With HSE06 on r²SCAN+rVV10 geometries, we obtain for a substrate-free ZrO2 film 8 cation layers thick, cut parallel to the (100) plane of the tetragonal P42/nmc crystal (Miller indices referred to a 3.6 × 3.6 × 5.2 Å cell, under +1.5% biaxial strain, clean surfaces) (remark: not checked against measurements; it may have no barrier to the lower form; only metastable; the k-mesh can miss a band edge) an energy from the valence band maximum to the vacuum level (average of both surfaces) of 6.91 eV, an electron affinity averaged over both surfaces of 2.11 eV and a calculated bandgap energy (counting any surface states) of 4.80 eV.
Calculations on a free-standing (101) film of 4 cation layers cut from polar orthorhombic (Pca21) Hf0.5Zr0.5O2 (polar axis c, Hf and Zr in alternate planes, with 1 × (F⁻ added on the positive face and O replaced by F on the negative face) per 37 Å² cell) with r²SCAN+rVV10 (remark: not checked against measurements; the k-mesh can miss a band edge) yield an ionisation energy of the positively polarised face of 7.01 eV, an ionisation energy at the polarisation's negative face of 7.94 eV, an EA of the positively polarized surface of 2.75 eV, an electron affinity χ of the negatively poled surface of 3.69 eV and a calculated bandgap energy (counting any surface states) of 4.26 eV.
Calculations on a free-standing (011) film of 12 cation layers cut from polar orthorhombic (Pca21) HfO2 (polar axis c, with 3 H2O taken up on each face and 1 × (H⁺ taken off on the positive face and H⁺ added on the negative face) per 37 Å² cell) with one-shot HSE06 on r²SCAN+rVV10 orbitals and geometries (remark: not checked against measurements; some molecules are loosely bound and turn easily; sensitive to the arrangement of H; the k-mesh can miss a band edge) yield an ionisation energy of the positively polarised face of 7.27 eV, an ionisation energy at the polarisation's negative face of 7.19 eV, an EA of the positively polarized surface of 1.18 eV, an electron affinity χ of the negatively poled surface of 1.09 eV and a calculated bandgap energy (counting any surface states) of 6.10 eV.